First-principles data

Task: estimate the DFT (r2SCAN) result for the (101) facet of ordered Ba0.5Sr0.5TiO3 (space group P4mm).
Answer: surface energy 1.3 J/m2

Q: What does r2SCAN+rVV10 give for the (213) surface of AgCuCdSnSe4 (space group I-4)?
A: The surface energy is 0.6 J/m2.

Task: estimate the DFT (r2SCAN) result for the (110) facet of TlAs (space group F-43m).
Answer: surface energy 0.4 J/m2

Task: estimate the DFT (r2SCAN) result for the (001) facet of Ni6SiAs (space group P4/mmm) (nonmagnetic calculation).
Answer: surface energy 1.7 J/m2

Q: What does DFT (r2SCAN) give for the (01-12) facet of Sr3NiOs2O9 (space group P-3m1)?
A: The surface energy is 1.2 J/m2.

Task: estimate the DFT (r2SCAN) result for the (0001) facet of Li3ScIn4 (space group R-3m).
Answer: surface energy 0.8 J/m2

Task: estimate the r2SCAN+rVV10 result for the (211) facet of ordered HgSn0.5Si0.5As2 (space group I-4).
Answer: surface energy 0.6 J/m2

Q: What does DFT (r2SCAN) give for the (110) facet of Ag2CdSnSe2S2 (space group C2)?
A: The surface energy is 0.3 J/m2.